Formula	Symmetry	Functional	Result
Ti3Cr2	R-3m	BEEF-vdW	electronic density of states near the Fermi level (within about 0.2 eV) 1.063 states/eV per atom; VRH shear modulus G 63.33 GPa; VRH-averaged elastic modulus E 166.5 GPa; elastic constant C11 236.8 GPa; elastic constant C12 121.1 GPa; elastic constant C13 94.56 GPa
TaSe2	P63/mmc	r2SCAN+SOC	electronic density of states near the Fermi level (within about 0.2 eV) 0.568 states/eV per atom